Computed values

At the HSE06 + spin-orbit coupling level, conduction-band electrons in CuLi3O3 (P42/mnm) shows a thermoelectric power (TEP) at 900 K with doping of 1e+18 per cubic centimetre of -776 uV/K, a thermoelectric power (TEP) at 900 K with doping of 1e+19 per cubic centimetre of -577 uV/K, a thermoelectric power (TEP) at 900 K with doping of 1e+20 per cubic centimetre of -380 uV/K and a thermoelectric power (TEP) at 900 K with doping of 1e+21 per cubic centimetre of -186 uV/K.

According to HSE06 + spin-orbit coupling, conduction-band electrons in MgBaAs2 (Fmm2) has a maximum PF/τ at 600 K with a Seebeck coefficient of at least 100 μV/K in magnitude of 25 ×10¹⁰ W/(m K² s) and a maximum PF/τ at 900 K with a Seebeck coefficient of at least 100 μV/K in magnitude of 44 ×10¹⁰ W/(m K² s).